Calculated properties

With r2SCAN, we obtain for cubic Cs₂AgBiCl₆ a static dielectric constant ε0 of 11.0.
Calculations on monoclinic Be₂Si₂Bi₃Sb (C2) with r2SCAN (remark: doubtful) yield a static dielectric constant ε0 of 16.0.
With PBEsol, we obtain for rhombohedral Ba₂La₄SO₇ (R3m) a static dielectric constant ε0 of 21.7.
With PBEsol, we obtain for HfTiSn2C4 (P3m1) (-2% biaxial strain in the (11-20) plane) (remark: doubtful) a static dielectric constant ε0 of 18.6.
With PBEsol, we obtain for monoclinic SrZn₂F₆ (C2/m) (biaxial ε∥ = -2.4%, (001) plane) a static dielectric constant ε0 of 8.2.
Calculations on monoclinic KNaYScS₄ (P2/m) with r2SCAN yield a static dielectric constant ε0 of 16.5.
Calculations on LuAlB2O6 (R-3) with PBEsol yield a static dielectric constant ε0 of 11.3.
With r2SCAN, we obtain for monoclinic PbZn₄Te₂Se₃ (Cm) a static dielectric constant ε0 of 11.6.
With r2SCAN, we obtain for orthorhombic YAl₂GaN₄ (Pmm2) a static dielectric constant ε0 of 10.5.
Calculations on rhombohedral Na₂SrPbCl₆ (R3) with r2SCAN yield a static dielectric constant ε0 of 7.9.
With r2SCAN, we obtain for rhombohedral Na₂LaO₆I (R-3) (biaxial ε∥ = +2%, (11-20) plane) a static dielectric constant ε0 of 18.6.
With PBEsol, we obtain for rhombohedral SrBi₂ZrO₆ (R3) a static dielectric constant ε0 of 37.6.
Calculations on rhombohedral ordered Ga₀.₄Sc₀.₄Al₀.₂N (R3m) (pressure: 3 GPa) with PBEsol yield a static dielectric constant ε0 of 44.6.
Calculations on monoclinic RbKNa₄H₆ (C2/m) with r2SCAN+D4 yield a static dielectric constant ε0 of 9.3.
With r2SCAN+D3(BJ)-ATM, we obtain for monoclinic SrCdH₂O₂F₂ (Pm) (in the CaCdH₂O₂F₂ lattice) a static dielectric constant ε0 of 8.0.
With r2SCAN, we obtain for monoclinic ordered SrZr₀.₅Ti₀.₅O₃ (Pm) a static dielectric constant ε0 of 9.0.
Calculations on rhombohedral ordered Mg₀.₂Cd₀.₂Zn₀.₆S (R3m) (biaxial ε∥ = +2%, (0001) plane) with PBEsol yield a static dielectric constant ε0 of 9.1.
Calculations on tetragonal AgCuAl₂Te₄ (I-4) with r2SCAN yield a static dielectric constant ε0 of 9.9.
Calculations on SnPbSe4O12 (P-1) with r2SCAN yield a static dielectric constant ε0 of 9.3.
Calculations on tetragonal LiHg₂AlSe₄ (I-4) (+3% equibiaxial strain in (110), other strain components zero) with r2SCAN (remark: doubtful) yield a static dielectric constant ε0 of 16.1.
Calculations on monoclinic YLu₃C₂F₄ (Cm) with PBEsol (remark: doubtful) yield a static dielectric constant ε0 of 25.0.
With PBEsol, we obtain for trigonal SrZnCdF₆ (P312) (biaxial ε∥ = +1%, (0001) plane) a static dielectric constant ε0 of 8.2.
Calculations on monoclinic Ba₃MoO₆ (C2/m) with PBEsol yield a static dielectric constant ε0 of 41.4.
Calculations on tetragonal InPO₄ (I-4) with PBEsol yield a static dielectric constant ε0 of 5.2.
With r2SCAN, we obtain for monoclinic ordered Mg₀.₅Cd₀.₂₅Zn₀.₂₅S (Cm) a static dielectric constant ε0 of 7.5.
Calculations on GaAl2As2Sb (Imm2) with PBEsol (remark: doubtful) yield a static dielectric constant ε0 of 13.8.
With PBEsol, we obtain for monoclinic ordered MgSnSe₁.₅Te₀.₅ (Cm) (biaxial ε∥ = -2%, (100) plane) (remark: doubtful) a static dielectric constant ε0 of 69.1.
Calculations on Ba2LaNbO6 (R-3) (+0.8% biaxial strain in the (0001) plane) with PBEsol yield a static dielectric constant ε0 of 62.2. In the lab, unstrained BaLa0.5Nb0.5O3 (alloy) shows a static permittivity of 45 (ceramic, microwave frequency).
Calculations on monoclinic ordered Ga₀.₅Al₀.₅P (C2/m) (pressure: 2 GPa) with PBEsol (remark: doubtful) yield a static dielectric constant ε0 of 13.0.
With PBEsol, we obtain for orthorhombic Cd₂BeSeTe₂ (Imm2) (remark: doubtful) a static dielectric constant ε0 of 12.0.
Calculations on triclinic AgTeO (P1) (biaxial ε∥ = -1%, (001) plane) with PBEsol (remark: doubtful) yield a static dielectric constant ε0 of 19.0.
Calculations on rhombohedral AcOH (R-3m) with r2SCAN+D3(BJ) yield a static dielectric constant ε0 of 13.0.